First-principles data

| Compound | Symmetry | Theory | Remark | Result |
|---|---|---|---|---|
| In3SbSe2 | #139 | HISS | doubtful | average DOS within approximately ±0.4 eV of the Fermi level 0.230 states/eV per atom |
| RuGa2 | #70 | r2SCAN+D3(BJ)-ATM | - | theoretical minimum vertical band gap 1.157 eV |